Calculated properties

cubic Rb4PbNp3O12 in Im-3m
functional: r2SCAN
magnetic moment: 0.00 μB/atom

monoclinic BaPtIn in C2/m
functional: r2SCAN
width of hyperbolic range: 0.00 eV
mean interband ε2 from 800 to 2500 nm: 29